Computed values

Calculations on AlLa₅Si₂O₁₃ (Pm, No. 6) with hybrid DFT (HSE06) yield a calculated direct band gap of 6.15 eV.
With r2SCAN+rVV10, we obtain for ZnSiAs2 (P-4m2) an elastic shear modulus of 48 GPa and a Young's modulus of elasticity of 119 GPa.
Calculations on Zr₄CuS₈ (P3m1, No. 156) with r2SCAN, for the best-conducting or the mean polarisation yield an energy of the lowest-lying plasmon mode for the most conducting or the mean polarization of 0.87 eV.
Calculations on Sc4GeSe3 (C2/m) with DFT (r2SCAN) yield a volumetric mass density of 4.93 g cm⁻³, an E_hull (compound itself excluded from the hull) of 0 meV/atom, a cohesive energy of 5.11 eV/atom and a Fermi-level density of states of 0.41 per eV per atom.
With r2SCAN+rVV10 with the gap of HSE06, with independent particles, we obtain for InSbSe (Pm) a k_film(193 nm) of 2.21 and a film RI at 193 nm of 1.55.
With hybrid DFT (HSE06), we obtain for CdHg₂S₃ (Cc, No. 9) a cell volume per atom of 25.8 Å³ per atom.
With DFT (r2SCAN), we obtain for the (121) surface of ZnGaAlO4 (Imma) (remark: may be polar) a surface energy γ of 1.73 J m-2.
With r2SCAN+rVV10, we obtain for TlCa4O5 (I4/m) a minimum plasma energy over polarizations of 0.41 eV, a ratio of the second-largest to the largest principal plasma energy of 0.11, an integrated solar absorptance A_sol of an optically flat surface of 75 %, a visible light transmission (VLT) at 10 nm film thickness of 89 %, a plasmonic FOM (−Re ε/Im ε) at 633 nm of 0.00 and a reflectivity at 633 nm of 12 %.
With r2SCAN, with independent particles, we obtain for Ruddlesden-Popper Sr2TiO4 (I4/mmm) (gap: own) a highest principal refractive index n_max (λ → ∞) of 2.19 and a Wemple–DiDomenico oscillator energy of 6.5 eV.
Calculations on TaI₂Br₂ (Immm, No. 71) with strained cells' stresses (r2SCAN+rVV10) yield a P-wave modulus (AMSET input) of 33 GPa.
Calculations on Fe₁₂Gd₂P₇ (Pm, No. 6) with DFT (r2SCAN) yield a cell volume per atom of 13.0 Å³ per atom.
Calculations on SnPt₇ (Fm3̄m, No. 225) with DFT (r2SCAN) yield a volumetric mass density of 19.50 g cm⁻³, an E_hull (compound itself excluded from the hull) of 10 meV/atom, a cohesive energy of 5.56 eV/atom and a Fermi-level density of states of 1.17 per eV per atom.